Simulation summary

When Tl2InTaCl8 (P2/m, no. 10) is calculated with HSE06, the theoretical band gap is 1.35 eV. When MnNpBr6 (R-3, no. 148) is calculated with r2SCAN+U, the energy above the convex hull is 14 meV per atom and the density is 5.07 g/cm3. When Tl2SrPu3O12 (P-1, no. 2) is calculated with r2SCAN+U, the energy above the convex hull is 171 meV per atom and the density is 7.79 g/cm3. When ZnNiVO4 (C2221, no. 20) is calculated with r2SCAN+U, the net magnetic moment μ is 0.00 μB per atom. When K2AuCl4 (P4/mmm, no. 123) is calculated with HSE06, the largest unsigned sphere-projected magnetic moment among gold sites is 0.44 μB and the largest unsigned sphere-projected magnetic moment among chlorine sites is 0.11 μB. We ran r²SCAN on PuBrF2 (Cmcm, no. 63) and found that its effective density of states in the valence band at 300 K is 1.5e+21 cm^-3, its energy offset ΔE to the next same-spin valence band is 0.00 eV and its E_VBM − E_VBM(opposite spin) is 1.68 eV. We ran r²SCAN on Ni2As (P4/nmm, no. 129) and found that its width of the photon-energy range with hyperbolic dispersion is 0.00 eV and its mean imaginary part of the interband dielectric function from 800 to 2500 nm is 27. We ran r²SCAN on Sc2Cd2C (R-3m, no. 166) and found that its DOS at the Fermi level is 0.53 per eV per atom.